Calculated properties

TaMoGa (space group I4mm, tetragonal) by PET-OMat-S (machine-learned potential) → elastic constant C44 88.59 GPa, Poisson's ratio (Hill average) 0.289, longitudinal speed of sound in a polycrystal 5.070 km/s, transverse speed of sound in a polycrystal 2.762 km/s, elastic Debye temperature 360.6 K
VRuNi2 (space group P4/mmm, tetragonal) by MACE-MPA-0 (machine-learned potential) → elastic constant C44 164.9 GPa, Poisson's ratio (Hill average) 0.281, longitudinal speed of sound in a polycrystal 6.520 km/s, transverse speed of sound in a polycrystal 3.599 km/s, elastic Debye temperature 519.6 K
SrMn2C2 (space group I4/mmm, tetragonal) by MACE-MPA-0 (machine-learned potential) → elastic constant C44 23.87 GPa, Poisson's ratio (Hill average) 0.323, longitudinal speed of sound in a polycrystal 5.726 km/s, transverse speed of sound in a polycrystal 2.925 km/s, elastic Debye temperature 409.8 K
ordered PbS0.2Se0.4Te0.4 (space group R3m, rhombohedral) by MACE-MPA-0 (machine-learned potential) → elastic constant C44 31.23 GPa, Poisson's ratio (Hill average) 0.282, longitudinal speed of sound in a polycrystal 3.014 km/s, transverse speed of sound in a polycrystal 1.661 km/s, elastic Debye temperature 174.2 K
Sn2BO3Br (space group P321, trigonal) by PET-OMAD-S (machine-learned potential) → elastic constant C44 16.24 GPa, Poisson's ratio (Hill average) 0.303, longitudinal speed of sound in a polycrystal 3.548 km/s, transverse speed of sound in a polycrystal 1.885 km/s, elastic Debye temperature 235.2 K
YSc2In3N6 (space group P-3m1, trigonal) by PET-OMat-S (machine-learned potential) → elastic constant C44 89.90 GPa, Poisson's ratio (Hill average) 0.244, longitudinal speed of sound in a polycrystal 6.765 km/s, transverse speed of sound in a polycrystal 3.938 km/s, elastic Debye temperature 555.8 K
Lu2Hf2O5Se2 (space group I4/mmm, tetragonal) by MACE-MPA-0 (machine-learned potential) → elastic constant C44 40.35 GPa, Poisson's ratio (Hill average) 0.316, longitudinal speed of sound in a polycrystal 4.972 km/s, transverse speed of sound in a polycrystal 2.579 km/s, elastic Debye temperature 334.6 K
In4NP2Sb (space group P-4m2, tetragonal) by SevenNet-l3i5 (machine-learned potential) → elastic constant C44 28.59 GPa, Poisson's ratio (Hill average) 0.330, Vickers hardness (empirical estimate) 3.564 GPa, longitudinal speed of sound in a polycrystal 4.154 km/s, transverse speed of sound in a polycrystal 2.094 km/s, elastic Debye temperature 238.0 K
In2Ga5N7 (space group I-4m2, tetragonal) by PET-OMAD-S (machine-learned potential) → elastic constant C44 104.9 GPa, Poisson's ratio (Hill average) 0.293, Vickers hardness (empirical estimate) 11.85 GPa, longitudinal speed of sound in a polycrystal 6.454 km/s, transverse speed of sound in a polycrystal 3.493 km/s, elastic Debye temperature 500.4 K
ordered K0.5Li0.5BeBi (space group P-3m1, trigonal) by DFT-PBEsol → elastic constant C44 2.01 GPa
SrCa2Se3 (space group P-3m1, trigonal) by MACE-MPA-0+D3(BJ) (machine-learned potential) → elastic constant C44 41.25 GPa, Poisson's ratio (Hill average) 0.236, longitudinal speed of sound in a polycrystal 4.839 km/s, transverse speed of sound in a polycrystal 2.844 km/s, elastic Debye temperature 312.7 K
Ir2RhCu (space group P4mm, tetragonal) by PET-OMat-S (machine-learned potential) → elastic constant C44 156.0 GPa, Poisson's ratio (Hill average) 0.270, longitudinal speed of sound in a polycrystal 5.032 km/s, transverse speed of sound in a polycrystal 2.826 km/s, elastic Debye temperature 390.1 K
ScPtP (space group P-6m2, hexagonal) by PET-OMAD-S (machine-learned potential) → elastic constant C44 55.41 GPa, Poisson's ratio (Hill average) 0.330, longitudinal speed of sound in a polycrystal 4.578 km/s, transverse speed of sound in a polycrystal 2.308 km/s, elastic Debye temperature 303.5 K
ordered Mg3Al0.5In0.5 (space group P4/mmm, tetragonal) by PET-OMat-S (machine-learned potential) → elastic constant C44 21.95 GPa, Poisson's ratio (Hill average) 0.308, longitudinal speed of sound in a polycrystal 4.816 km/s, transverse speed of sound in a polycrystal 2.535 km/s, elastic Debye temperature 302.0 K
SrCdSn2P4 (space group I-4, tetragonal) by PET-OMat-S (machine-learned potential) → elastic constant C44 17.64 GPa, Poisson's ratio (Hill average) 0.384, longitudinal speed of sound in a polycrystal 3.726 km/s, transverse speed of sound in a polycrystal 1.616 km/s, elastic Debye temperature 177.1 K
BeInAlSe4 (space group I-4, tetragonal) by PET-OMat-S (machine-learned potential) → elastic constant C44 33.12 GPa, Poisson's ratio (Hill average) 0.245, longitudinal speed of sound in a polycrystal 3.963 km/s, transverse speed of sound in a polycrystal 2.304 km/s, elastic Debye temperature 261.7 K
Si3GeSn2 (space group I-4m2) by GFN1-xTB (tight binding) → elastic constant C44 32.44 GPa, Poisson's ratio (Hill average) 0.328, Vickers hardness (empirical estimate) 4.135 GPa, longitudinal speed of sound in a polycrystal 5.028 km/s, transverse speed of sound in a polycrystal 2.542 km/s, elastic Debye temperature 287.3 K
ordered Cd0.4Hg0.2Zn0.4S (space group R3m, rhombohedral) by MACE-MPA-0 (machine-learned potential) → elastic constant C44 15.67 GPa, Poisson's ratio (Hill average) 0.343, longitudinal speed of sound in a polycrystal 4.010 km/s, transverse speed of sound in a polycrystal 1.960 km/s, elastic Debye temperature 227.5 K
W4Nb3 (space group R3m) by MACE-MPA-0 (machine-learned potential) → elastic constant C44 125.8 GPa, Poisson's ratio (Hill average) 0.350, longitudinal speed of sound in a polycrystal 5.444 km/s, transverse speed of sound in a polycrystal 2.612 km/s, elastic Debye temperature 340.7 K
Sr2AgGa3 (space group P-6m2, hexagonal) by SevenNet-0 (machine-learned potential) → elastic constant C44 10.84 GPa, Poisson's ratio (Hill average) 0.374, longitudinal speed of sound in a polycrystal 2.944 km/s, transverse speed of sound in a polycrystal 1.323 km/s, elastic Debye temperature 148.5 K
CuHg2GaS4 (space group I-42m, tetragonal) by DFT-PBEsol → elastic constant C44 31.84 GPa, Poisson's ratio (Hill average) 0.353, longitudinal speed of sound in a polycrystal 4.013 km/s, transverse speed of sound in a polycrystal 1.914 km/s, elastic Debye temperature 230.3 K
Ga2AlB2P5 (space group R3m, rhombohedral) by PET-OMAD-S (machine-learned potential) → elastic constant C44 50.04 GPa, Poisson's ratio (Hill average) 0.260, Vickers hardness (empirical estimate) 8.751 GPa, longitudinal speed of sound in a polycrystal 7.207 km/s, transverse speed of sound in a polycrystal 4.104 km/s, elastic Debye temperature 532.9 K
InZn3GaSe6 (space group R3m, rhombohedral) by rVV10 → elastic constant C44 12.54 GPa, Poisson's ratio (Hill average) 0.340
ordered Hf0.5Ti0.5Al3 (space group P4/mmm, tetragonal) by MACE-MPA-0 (machine-learned potential) → elastic constant C44 80.48 GPa, Poisson's ratio (Hill average) 0.262, longitudinal speed of sound in a polycrystal 6.426 km/s, transverse speed of sound in a polycrystal 3.652 km/s, elastic Debye temperature 477.3 K
HfPdGe2 (space group P4/mmm) by DFT-HSE06 → elastic constant C44 24.42 GPa
LaAgOS (space group P4/nmm, tetragonal) by PET-OMAD-S (machine-learned potential) → elastic constant C44 30.50 GPa, Poisson's ratio (Hill average) 0.315, longitudinal speed of sound in a polycrystal 4.310 km/s, transverse speed of sound in a polycrystal 2.242 km/s, elastic Debye temperature 283.2 K
MoAlN2 (space group P3m1, trigonal) by PET-MAD-S 1.6 (machine-learned potential) → elastic constant C44 87.11 GPa, Poisson's ratio (Hill average) 0.293, longitudinal speed of sound in a polycrystal 8.433 km/s, transverse speed of sound in a polycrystal 4.559 km/s, elastic Debye temperature 679.4 K
ZnNi2Cu3 (space group P6/mmm, hexagonal) by HSE12s → elastic constant C44 45.32 GPa, Poisson's ratio (Hill average) 0.311, longitudinal speed of sound in a polycrystal 4.863 km/s, transverse speed of sound in a polycrystal 2.545 km/s, elastic Debye temperature 360.8 K
CdIn2SnAs4 (space group I-42m) by PET-MAD-S 1.6 (machine-learned potential) → elastic constant C44 31.25 GPa, Poisson's ratio (Hill average) 0.318, longitudinal speed of sound in a polycrystal 3.871 km/s, transverse speed of sound in a polycrystal 2.000 km/s, elastic Debye temperature 218.6 K
CaLaPd2As2 (space group P-3m1, trigonal) by DFT-PBEsol → elastic constant C44 34.48 GPa, Drude plasma energy (mean over directions) 3.590 eV, Drude plasma energy (in the basal plane) 4.355 eV, Drude plasma energy (along c) 0.853 eV, resistivity times mean free path, ρλ (mean over directions) 25.19 10⁻¹⁶ Ω m², resistivity times mean free path, ρλ (in the basal plane) 17.09 10⁻¹⁶ Ω m²
Sc3AgIn2 (space group P4/mmm, tetragonal) by PET-OMat-S (machine-learned potential) → elastic constant C44 56.20 GPa, Poisson's ratio (Hill average) 0.283, longitudinal speed of sound in a polycrystal 4.409 km/s, transverse speed of sound in a polycrystal 2.425 km/s, elastic Debye temperature 287.7 K
K2NaOBr (space group P4/mmm, tetragonal) by MACE-MPA-0 (machine-learned potential) → elastic constant C44 16.50 GPa, Poisson's ratio (Hill average) 0.246, longitudinal speed of sound in a polycrystal 4.351 km/s, transverse speed of sound in a polycrystal 2.527 km/s, elastic Debye temperature 280.7 K